Calculated properties

Ba3Ti2SnO9 in Cmm2, +2.4% uniaxial strain along [010] / rigid-ion Morse (force field) (remark: doubtful) / energy relative to the unstrained cell 5.499 meV/atom / uniaxial stress, positive in tension 5.454 GPa